Calculated properties

Within LDA (VWN), InGeTe2 (R-3m) (uniaxial strain ε = +1% along [1-100]) is found to have a density of states within about 0.2 eV of the Fermi level of 0.444 states/eV per atom and a mean Fermi velocity of 7.167 10⁵ m/s. Within LDA, OsPd5 (Cmmm) is found to have a density of states within about 0.2 eV of the Fermi level of 1.257 states/eV per atom. CuAl3 (Pm-3n) was studied in LDA, where its density of states within about 0.2 eV of the Fermi level equals 0.391 states/eV per atom. Within EV93, L12 VCo3 is found to have a density of states within about 0.2 eV of the Fermi level of 0.810 states/eV per atom and a mean Fermi velocity of 2.781 10⁵ m/s. Sc2Pd2Zn (Immm) was studied in r²SCAN+rVV10, where its density of states within about 0.2 eV of the Fermi level equals 0.622 states/eV per atom. Within HSE, Cd3Pt4Li (I4/mmm) (constrained to the Cd3Pt4In lattice) is found to have a density of states within about 0.2 eV of the Fermi level of 0.256 states/eV per atom. Within r²SCAN, SrCu2SiAs (I4mm) is found to have a density of states within about 0.2 eV of the Fermi level of 0.227 states/eV per atom, a Drude plasma energy (mean over directions) of 4.511 eV, a Drude plasma energy (in the basal plane) of 4.763 eV, a Drude plasma energy (along c) of 3.959 eV, a resistivity times mean free path, ρλ (mean over directions) of 18.98 10⁻¹⁶ Ω m² and a resistivity times mean free path, ρλ (in the basal plane) of 17.62 10⁻¹⁶ Ω m². SnCuGe (F-43m) was studied in GGA-PBEsol (remark: doubtful), where its density of states within about 0.2 eV of the Fermi level equals 0.509 states/eV per atom and its mean Fermi velocity equals 9.791 10⁵ m/s.